DFT-r2SCAN gives tetragonal LiCo₂Se₂ (space group P-4m2, no. 115) a calculated density of 5.03 g/cm³, a signed distance to the hull of all other phases (positive above) of 119 meV atom⁻¹, an energy of cohesion of 3.71 eV per atom and a density of states at the Fermi level of 0.39 per eV per atom. r²SCAN+U predicts that tetragonal CoMnO₂ (space group P-4m2, no. 115) has a calculated density of 4.84 g/cm³ and a signed distance to the hull of all other phases (positive above) of 17 meV atom⁻¹. DFT-r2SCAN gives triclinic BaPbSiO₃(SeO₃) (space group P1, no. 1) a calculated density of 5.48 g/cm³ and an energy of cohesion of 5.10 eV per atom. DFT-r2SCAN gives CuNiGa4S8 (space group P1) a calculated density of 3.83 g/cm³ and an energy of cohesion of 3.78 eV per atom.